Simulation summary

Crystal & System & Method & Remark & log10 of the equilibrium fractional coverage by the intact molecule at 250 °C, ignoring reactions \\
\hline
Si(100) (2×1) reconstructed surface with every dimer atom capped by one H & bis(2,4-dimethylpentadienyl)ruthenium adsorbed, 1.18 nm² periodic slab, gas held at 10 Pa & transition-state theory on optB88-vdW//r2SCAN+rVV10 & not checked against measurements; crowded by its periodic images & -6.6 \\